DFT results

We ran RPBE//PBE0-D3(BJ) on the gas-phase reaction CH2CCCCH2 → CH2CCCCH + H and found that its reaction enthalpy at 298 K is 330.5 kJ/mol.